[PBEsol on HSE06 geometries] BN (F-43m), C on B's site next to a vacancy of B, charge +1, spin 3/2, about Cs symmetry, nucleus: B with 4 N at 1.52 to 1.59 Å, 4.08 Å from the atom with the most spin, mean of 2 alike: ¹¹B isotropic HFCC = -4.62 MHz, A_dip(¹¹B) (A∥ = A_iso + 2A_dip) = 0.94 MHz, Voronoi spin population of the atom = 0.001 electrons